Computed values

β-Si3N4(0001) with surface densities of 6.0 nm⁻² for NH2 and 6.0 nm⁻² for NH, band of the symmetric N-H stretch of weakly hydrogen-bonded NH2 bonded to Si (one mode per cell) at the reacting site after the step N-H* + N-HfCl3* → (N)2HfCl2* + HCl (earlier: HfCl4 binds at N-H and loses Cl as HCl), simulation cell of 1.5 nm² / DFT (PBEsol) (remark: such values missed their lab check in r2SCAN+rVV10; another conformer than in r2SCAN+rVV10; the product may have lower forms) / harm. freq.: 3463 1/cm
amorphous In-Ga mixed oxide with a molar In-to-Ga ratio of 3:1, In atom (bonded to 6 O; 3.62 Å from the defect) at interstitial H (charge -1; as H on metal; nearest metals In at 1.8 Å, Ga at 2.1 Å, In at 2.7 Å, In at 2.9 Å and In at 3.3 Å) / LAK on r2SCAN geometries (remark: such values missed their lab check, which had only other elements; a learned potential made the glass; usually not the lowest form at this charge) / ¹¹⁵In quadrupole coupling C_Q (eQV_zz/h): -129 MHz
pristine titanium (0001) substrate, C atom (in C5H14NSi; bonded to 3 H and N) of reacted SiMe3(NMe2) (split into C5H14NSi (on Ti) and H (on Ti)), at a coverage of 0.84/nm² / PBEsol ΔSCF on r2SCAN+rVV10 geometries (remark: its lab check passed, but had no case like this; other products may be lower) / binding energy of the C 1s photoemission line (zero at the Fermi level, calibrated using one measured line): 285.81 eV
amorphous In-Zn mixed oxide with a molar In-to-Zn ratio of 1:2, O atom (bonded to 1 In and 3 Zn; 3.00 Å from the defect) at an O vacancy holding two H (charge +2; as one H on metal and a hydroxyl; the missing O was bonded to 1 In and 3 Zn; nearest metals Zn at 1.9 Å, Zn at 2.0 Å, In at 2.2 Å, Zn at 2.2 Å and Zn at 2.8 Å) / HSE06 on r2SCAN geometries (remark: such values missed their lab check; a learned potential made the glass) / C_Q (e²qQ/h) of ¹⁷O: -4.00 MHz